First-principles data

With r2SCAN meta-GGA, we obtain for Cu$_{6}$PtPd [P4/mmm] a distance between nearest copper atoms of 2.60 Å, a nearest-neighbour Pd–Cu distance of 2.60 Å and a nearest-neighbour Pt–Cu distance of 2.60 Å.
With r2SCAN shifted to the HSE06 gap, we obtain for hexagonal NdO$_{3}$H$_{3}$ a real part of the refractive index at 589 nm with the electric field perpendicular to c of 1.75 and a c-axis refractive index at 589 nm of 1.78.
With r2SCAN+rVV10, we obtain for PON$_{3}$F$_{2}$ [P$\bar{1}$] an electron effective mass along a direction 19° from the reciprocal axis c* of 7.4 m₀, an effective mass of conduction electrons along a direction inclined 22° to the reciprocal lattice vector a* of 23 m₀ and a conduction-band effective mass at 13° to the b direction of 47 m₀.
Calculations on UHgTl$_{2}$S$_{4}$ [P2/m] with r2SCAN+rVV10 yield an effective mass of holes in a direction inclined at 5° to [101] of 0.71 m₀, an effective mass of holes in a direction inclined at 4° to [10$\bar{1}$] of 2.0 m₀ and a hole eff. mass (b direction) of 2.8 m₀.
With r2SCAN meta-GGA, we obtain for YAg2SnS4 [P2/m] a wavelength of the dip in reflectivity of 490 nm and a reflectance at the dip minimum of 23 %.
Calculations on AlNaAsH [P6$_{3}$mc] with r2SCAN meta-GGA yield an atomic volume of 18.6 Å³/atom.
With r2SCAN+rVV10, we obtain for RbCe2AgSe4 [Cmcm, orthorhombic] an EFG tensor eigenvalue V$_{zz}$ for Rb of 1.00 ×10²¹ V/m², an asymmetry parameter η of the Rb EFG tensor of 0.11, an abs(C$_{Q}$) for Rb of 3.23 MHz, a frequency of the uppermost Rb NQR line of 1.62 MHz, an EFG tensor eigenvalue V$_{zz}$ for Ag of -3.52 ×10²¹ V/m² and an asymmetry parameter η of the Ag EFG tensor of 0.72.
Calculations on SrAgHF$_{6}$ [P$\bar{1}$] with r2SCAN meta-GGA yield an avg. Bader vol. (Ag) of 15.1 Å3, an avg. Bader vol. (Sr) of 16.7 Å3, an avg. Bader vol. (H) of 0.8 Å3 and an avg. Bader vol. (F) of 14.6 Å3.
Calculations on Sn$_{4}$Ni$_{8}$MgSr [I422] with r2SCAN meta-GGA yield an average Bader charge of Sr of 1.34 e, an average Bader charge of Mg of 1.56 e, an average Bader charge of Ni of -0.45 e and an average Bader charge of Sn of 0.17 e.
Calculations on Al$_{4}$Au$_{3}$Y$_{2}$Si$_{2}$ [Cmmm] with r2SCAN meta-GGA yield a real dielectric function ε$_{1}$(633 nm) of -4.0 and an imaginary part of the dielectric constant at a wavelength of 633 nm of 13.
With r2SCAN+rVV10, we obtain for ZnRhBa$_{3}$ [Pmmn] an E$_{f}$ of -0.18 eV/atom.
Calculations on VF$_{3}$·3H$_{2}$O [R3m] with r2SCAN+U+rVV10 yield an E$_{f}$ of -1.75 eV/atom.
With r2SCAN+rVV10, we obtain for Np$_{2}$H$_{2}$BrCl$_{3}$ [Pm] an average Bader charge of Np of 1.94 e, an average Bader charge of H of -0.58 e, an average Bader charge of Br of -0.63 e and an average Bader charge of Cl of -0.70 e.
With r2SCAN meta-GGA, we obtain for ZnSr$_{2}$Ge$_{2}$Si [P6$_{3}$/mmc] an imaginary part of the interband dielectric function at 3 eV of 18 and an imaginary part of the interband dielectric function at 5 eV of 6.0.
With r2SCAN meta-GGA, we obtain for V$_{2}$Nb$_{2}$C$_{3}$ [C2/m] a shear modulus G of 145 GPa, an elastic modulus (E) of 361 GPa, a transverse contraction ratio of 0.24, a density of 6.73 g/cc, a bulk modulus of 235 GPa and a universal anisotropy factor A$_{U}$ of 0.59.
With r2SCAN meta-GGA, we obtain for Rh$_{2}$ScB$_{2}$ [I4/mmm] an unscreened plasma frequency of 5.42 eV, a v$_{F}$,rms of 6.09 ×10⁵ m/s, a product of resistivity and mean free path of 10.9 ×10⁻¹⁶ Ω m², a smallest intraband plasma frequency of 4.77 eV, a largest principal plasma frequency of 6.53 eV and a figure of merit ρλ along the optimal transport axis of 7.65 ×10⁻¹⁶ Ω m².
Calculations on ZnAg$_{2}$ [C2/m] with r2SCAN meta-GGA yield an Ag 4d projected DOS at the Fermi level (states/eV per Ag atom) of 0.039 and a Zn 3d projected DOS at the Fermi level (states/eV per Zn atom) of 0.005.
With r2SCAN+rVV10, we obtain for GaAuTe$_{4}$ [C2/m] a volume-normalised absorption cross-section of a small spherical particle in water over 400–700 nm of 14 μm²/μm³ and a volume-normalised absorption cross-section of a small spherical particle in water over 700–1350 nm of 3.0 μm²/μm³.
Calculations on NbCuS$_{2}$ [P6$_{3}$/mmc] with r2SCAN meta-GGA yield a m$_{n}$* parallel to the (001) plane of 0.40 m₀ and an effective mass of electrons along the crystallographic c axis of 0.26 m₀.
Calculations on CsNa2Hg2F7 [I4/mmm] with r2SCAN + spin-orbit coupling yield a magnitude of the valence-band spin splitting of 0.00 meV, a spin-splitting parameter α of the valence band of 0.00 eV Å, an energy separation of the spin-split conduction bands of 0.00 meV and a spin-splitting strength α in the conduction band of 0.00 eV Å.
Calculations on PtPdS$_{2}$ [Pmna] with r2SCAN meta-GGA yield an average Bader charge of Pd of 0.41 e, an average Bader charge of Pt of 0.30 e and an average Bader charge of S of -0.35 e.
Calculations on Ba3Bi2S7 [C2/m] with r2SCAN + spin-orbit coupling yield a magnitude of the valence-band spin splitting of 0.00 meV, a spin-splitting parameter α of the valence band of 0.00 eV Å, an energy separation of the spin-split conduction bands of 0.00 meV and a spin-splitting strength α in the conduction band of 0.00 eV Å.
Calculations on NiCdHgF$_{6}$ [P$\bar{3}$1c] with r2SCAN+U yield an avg. Bader vol. (Hg) of 18.4 Å3, an avg. Bader vol. (Cd) of 14.7 Å3, an avg. Bader vol. (Ni) of 8.7 Å3 and an avg. Bader vol. (F) of 13.7 Å3.
With HSE06 hybrid DFT, we obtain for NaLiMoF6 [C2/c] a calculated E$_{gap}$ of 2.33 eV.
With r2SCAN+rVV10, we obtain for NbMnS$_{4}$ [C2/m] an imaginary part of the interband dielectric function at 0.5 eV of 15, an imaginary part of the interband dielectric function at 0.75 eV of 13, an imaginary part of the interband dielectric function at 1 eV of 7.8, an imaginary part of the interband dielectric function at 1.25 eV of 6.6, an imaginary part of the interband dielectric function at 1.5 eV of 7.8 and an imaginary part of the interband dielectric function at 2 eV of 13.
Calculations on ScLa$_{2}$Te$_{2}$S$_{2}$ [I4/mmm] with r2SCAN+rVV10 yield a La 5d projected DOS at the Fermi level (states/eV per La atom) of 0.81, a La 4f projected DOS at the Fermi level (states/eV per La atom) of 0.34, a Sc 3d projected DOS at the Fermi level (states/eV per Sc atom) of 1.15, a Te 5s projected DOS at the Fermi level (states/eV per Te atom) of 0.015, a Te 5p projected DOS at the Fermi level (states/eV per Te atom) of 0.060 and a S 3p projected DOS at the Fermi level (states/eV per S atom) of 0.028.
With HSE06 hybrid DFT, we obtain for U2Am3O10 [C2/m] a magnitude of the largest Am magnetic moment within atomic spheres of 5.42 μ_B and a magnitude of the largest U magnetic moment within atomic spheres of 0.74 μ_B.
Calculations on In$_{13}$Ir$_{4}$Ba$_{2}$ [Cmc2$_{1}$] with r2SCAN meta-GGA yield an imaginary part of the interband dielectric function at 3 eV of 13 and an imaginary part of the interband dielectric function at 5 eV of 8.2.
Calculations on Mn$_{2}$Sr$_{2}$BaSi$_{4}$O$_{14}$ [C2] with HSE06 hybrid DFT yield a calculated minimum direct energy gap of 3.60 eV.
With r2SCAN meta-GGA, we obtain for Al$_{7}$Ag$_{12}$Sc$_{2}$ [P$\bar{3}$] an atomic volume of 17.2 Å³/atom.
Calculations on Al$_{4}$Ga$_{3}$InSr$_{2}$ [P$\bar{4}$m2] with r2SCAN meta-GGA yield an interband ε$_{2}$ averaged over 800–2500 nm of 23.
Calculations on Pt$_{2}$W$_{3}$N [P4$_{1}$32] with r2SCAN meta-GGA yield an average Bader charge of W of 1.13 e, an average Bader charge of Pt of -0.91 e and an average Bader charge of N of -1.58 e.